When the reaction SiBr* + H* → HBr* + Si* on Mo(321) is calculated with optB88-vdW//rev-vdW-DF2 (remark: not checked against measurements), the reaction energy (each species adsorbed separately) is 0.63 eV. We ran transition-state theory on ωB97M-V//r²SCAN+rVV10 on the reaction [C4H12NSi]* + Mo(PhEt)2 → [C4H12NSi]Mo(PhEt)* + PhEt (Mo(PhEt)2 = bis(ethylbenzene)molybdenum) at a full inhibitor layer of bis(dimethylamino)dimethylsilane (bound by SiMe2(NMe2)2 + H* → SiC4H12N* + C2H7N; 2.1 per nm²) on OH-terminated amorphous SiO₂ (4.1 OH nm⁻²) (1.45 nm² supercell, gas pressure 10 Pa) (remark: not checked against measurements; from a constrained structure, not a true saddle; one patch of a glass that a learned potential made; the slab has a lower form; with estimated vibrations) and found that its Arrhenius activation energy of the reaction from the adsorbed state (250 °C) is 2.20 eV, its log10 of the rate constant of the reaction from the adsorbed state in s⁻¹ (250 °C) is -8.4 and its log10 of the reaction probability per collision (250 °C) is -18.4. We ran r²SCAN molecular dynamics on the recoil ejection of F from the surface of p(2×2)-reconstructed Si(100) slab (initially adsorbate-free, tilted dimers) with HF added at an areal density of 3.4 nm⁻² (one trajectory with 6.819 eV imparted along the outward normal to the topmost atom, F, held to the surface by 1 F-Si bond, 1.18 nm² surface cell at 0 K) and found that its magnetic moment within the F's atomic spheres (at 6.76 fs) is 0.00 μB, its magnetic moment within the F's atomic spheres (at 14.87 fs) is 0.00 μB, its magnetic moment within the F's atomic spheres (at 23.87 fs) is 0.00 μB, its magnetic moment within the F's atomic spheres (at 35.87 fs) is 0.46 μB, its magnetic moment within the F's atomic spheres (at 50.87 fs) is 0.54 μB and its magnetic moment within the F's atomic spheres (at 67.37 fs) is 0.56 μB. We ran r²SCAN on an interstitial C atom (Cᵢ) in monoclinic hafnium oxide (N↑ − N↓ equivalent to 1 μB at q = -3 and 0 μB at q = -4, higher-lying local minimum at q = -3) (remark: one charge is never the lowest (negative U); the same atoms are lower as another defect) and found that its mass-weighted displacement ΔQ between the charge states (-3/-4) is 4.01 amu^½ Å and its largest displacement of an atom between the charge states (-3/-4) is 0.26 Å. We ran HISS on substitutional F at the O site in amorphous InGaZnO₄ quenched at 3 K/ps (where the removed O had bonds to Ga (1.85 Å), Zn (1.97 and 2.14 Å) and In (2.21 Å)) (remark: a learned potential made the glass; not checked against measurements; one site in one model; includes a lasting rearrangement of the glass) and found that its transition level below conduction band (+1/-1) is -0.57 eV. We ran scalar-relativistic r²SCAN on an isolated pair of neutral Ca and Tl atoms (lowest electronic state found) and found that its highest occupied orbital energy (2.2 Å apart) is -3.79 eV, its highest occupied orbital energy (2.4 Å apart) is -3.55 eV, its highest occupied orbital energy (2.6 Å apart) is -3.35 eV and its highest occupied orbital energy (2.8 Å apart) is -3.50 eV. When a surface N atom (bonded to H and Si, and to C of the adsorbate; 0.4 Å below the adsorbate-free surface's top heavy atom) beside reacted CO (inserted into a surface Si-N bond) on a-Si₃N₄ with 4.3 NH₂ sites and 4.3 NH sites per nm² of surface (θ = 0.86 nm⁻²) is calculated with HSE06 ΔSCF on r²SCAN+rVV10 geometries (remark: its lab check passed, but had no case like this; one small patch, and a learned potential made the glass; the surface is metastable, as it has a lower form; other products may be lower), the core-level N 1s binding energy (from the vacuum level of the adsorbate-free surface, calibrated to one measured line) is 402.74 eV and the core-level N 1s binding-energy shift (relative to the substrate's own line) is 1.67 eV. When an In atom (bonded to 4 O and 1 H; to 5 O without the defect; 1.79 Å from the defect) at an O vacancy holding one H (charge +1; as H on metal; the missing O was bonded to 2 In and 2 Zn; nearest metals In at 1.9 Å, Zn at 1.9 Å, In at 2.4 Å, Zn at 2.4 Å and Zn at 3.7 Å) in a-In–Ga–Zn–O with cation ratio In:Ga:Zn = 2:1:3 is calculated with r²SCAN (remark: not checked against measurements; a learned potential made the glass; without the cell's charged background, about 0.2 eV higher per unit of positive charge; with the core hole its sign may differ), the initial-state In 1s binding-energy shift (relative to its element's mean in the defect-free film) is 0.06 eV and the initial-state In 1s binding-energy shift (relative to the same atom without the defect) is 0.29 eV. We ran r²SCAN+rVV10//rev-vdW-DF2 on the step in which adsorbed CH₂ICHO and adsorbed O react to give adsorbed CH₂ICO and adsorbed OH on Ru(0001) (remark: the same calculation in rev-vdW-DF2 missed its lab check; only an estimate, as no saddle converged; a reactant or product has no intact minimum) and found that its activation barrier from the separately adsorbed reactants is 1.06 eV. When the reaction Hf(NMe2)4 → C8H23HfN4* + H* (by C-H scission; Hf(NMe2)4 = tetrakis(dimethylamido)hafnium) at a full inhibitor layer of butanethiol (bound by BuSH → C4H9S* + H*; 5.1 per nm²) on bare TiSi₂ (C54) (001) (1.57 nm² supercell) is calculated with r²SCAN+rVV10 (remark: an unconfirmed saddle; the slab has a lower form), the reacting C-H distance at the transition state is 2.06 Å, the reacting H-Ti distance at the transition state is 2.03 Å and the reacting C-Si distance at the transition state is 6.32 Å. We ran PBE0-D3(BJ)//ωB97X-D3(BJ) on MoOCl₄ + HI → MoOCl₃I + HCl (gas-phase protonolysis) (remark: the same calculation in ωB97M-V missed its lab check on transition metals' reaction enthalpies) and found that its reaction enthalpy at 298 K is -4.5 kJ/mol. When a regular Si-Si bond near the interface of SiO2 on Si(001) under 1.5% biaxial compression (depth 1.5 Å in Si (interface 1), 1 O + 3 Si coordination) is calculated with HSE06 (remark: one site in one model), the net spin moment (charge state +2) is 0.00 μB and the shortest distance across the vacancy, Si-Si (charge state +2) is 3.05 Å. When AsGaIn≡As• near Al₂O₃ on As-terminated In₀.₅Ga₀.₅As(001) (1.4 Å into the In0.5Ga0.5As from interface 2, the lower As-terminated (001) face of In0.5Ga0.5As against Al2O3, total charge 0, reaction: among the atoms of As• + HF, a step that breaks As-H and forms As-H) is calculated with r²SCAN (remark: one path at one site in one model; not checked against measurements), the energy of the initial state relative to the neutral dangling bond alone and HF in the gas is -1.50 eV and the reaction energy from separated reactants to separated products is 1.91 eV. We ran LDA on anatase TiO₂ co-doped with 2 In and 1 Mo on Ti sites per 8 formula units (most stable configuration found, fully relaxed cell, P1 symmetry, ideal anatase axes with a ≤ b) (remark: not checked against measurements; the cell is polar, so this may be a frozen ferroelectric's response; includes local shifts around the defects) and found that its ionic polarization from formal charges is 4.3 μC/cm². When gaseous Zr(C2H5)F3 is calculated with ωB97X-D3(BJ), the dipole moment is 1.43 D. We ran ωB97M-V//r²SCAN+rVV10 on the reaction Hf(OCH3)2* + F* + CH3OH(g) → Hf(OCH3)3* + HF(g) at a top Hf atom (originally bonded to already come out onto the surface, 6.3 Å from its site, and has 6 F) on fluorinated monoclinic HfO2(-111), with 18.3 F per nm² (in a rebuilt form of the surface, 1.31 nm² cell) (remark: not checked against measurements; includes a rearrangement of the surface; the surface has many rebuilt forms, and lower ones may exist; the surface is metastable, as it has a lower form) and found that its reaction energy of the ligand's uptake is 0.17 eV.